Crystal, Case, Method, Remark, Result
α-cristobalite SiO2(101) surface with 4.9 single silanol groups per nm², "C atom (in a molecule with no bond to the surface; bonded to H, C and N; one of 2 alike) of intact adsorbed imidazole, coverage 0.61 per nm²", HSE06 ΔSCF on r2SCAN+rVV10 geometries, not checked against measurements, "core-level C 1s binding-energy shift (relative to C bonded to H, C and N in gaseous imidazole, a mean over 2 such atoms) -0.27 eV"
clean Rh(111), "C atom (bonded to 3 H and Si) of intact adsorbed SiMeCl3, coverage 1.01 per nm²", r2SCAN ΔSCF on r2SCAN+rVV10 geometries, "not checked against measurements; at best metastable, as a reacted form is lower", "core-level C 1s binding-energy shift (relative to C bonded to 3 H and Si in gaseous SiMeCl3, after adding the adsorbate-free surface's work function) -1.14 eV; initial-state part of the C 1s shift (relative to C bonded to 3 H and Si in gaseous SiMeCl3, after adding the adsorbate-free surface's work function) 0.92 eV; final-state (screening) part of the C 1s shift (relative to C bonded to 3 H and Si in gaseous SiMeCl3, after adding the adsorbate-free surface's work function) -2.06 eV"
amorphous Al2O3 with a surface OH density of 7.2 nm⁻², "C atom (in a molecule with no bond to the surface; bonded to H, 2 C and Hf; one of 10 alike) of intact adsorbed HfCp2Me2, coverage 0.90 per nm²", PBEsol ΔSCF on r2SCAN+rVV10 geometries, "not checked against measurements; one small patch, and a learned potential made the glass; the surface is metastable, as it has a lower form", "core-level C 1s binding-energy shift (relative to C bonded to H, 2 C and Hf in gaseous HfCp2Me2) -0.92 eV"
"hydroxylated wurtzite ZnO(0001), with 5.6 bridging OH per nm²", "C atom (in CH3Zn; bonded to 3 H and Zn) of the adsorbed product of the step O-H* + ZnMe2 → O-ZnMe* + CH4, coverage 0.92 per nm²", r2SCAN ΔSCF on r2SCAN+rVV10 geometries, not checked against measurements; the slab has an unscreened polarization field; the product may have lower forms, core-level C 1s binding-energy shift (relative to C bonded to 3 H and Zn in gaseous ZnMe2) -2.45 eV; initial-state part of the C 1s shift (relative to C bonded to 3 H and Zn in gaseous ZnMe2) -1.32 eV; final-state (screening) part of the C 1s shift (relative to C bonded to 3 H and Zn in gaseous ZnMe2) -1.13 eV